First-principles data

compound; system; theory; remark; frozen-geometry removal energy E_rem of neutral SiF [eV]
F-terminated Si(100)-(2×1) (one F per dimer atom); recoil ejection of SiF from the surface, kick 25° from the outward normal at a random open azimuth to the group SiF as a whole, which has 3 Si-Si bonds to the surface and whose Si lies 1.51 Å below the highest atom, 1.18 nm² cell at 0 K; RPBE on r2SCAN geometries; the same calculation in r2SCAN missed its lab check on differences between elements' cohesive energies; 5.46